Computed values

Compound	Symmetry	Method	Energy width ΔE of the hyperbolic window [eV]	Mean imaginary part of the interband dielectric function from 800 to 2500 nm
Cu	P6/mmm	r2SCAN	0.00	19
BaIrAuBi2	P21/m	r²SCAN+rVV10	0.00	24
Ga4IrNi3	I4/mmm	r2SCAN	0.00	42
Ag4Ba3Pd2	C2/m	r2SCAN	0.00	12
Al8Ni4Zr	I4/mmm	r2SCAN	0.00	39
Ca3GaMg2	Cmmm	r2SCAN	0.00	32
Al4Au8Y	I4/mmm	r2SCAN	0.00	49
Ir2AuSi4	R-3m	r2SCAN	0.00	21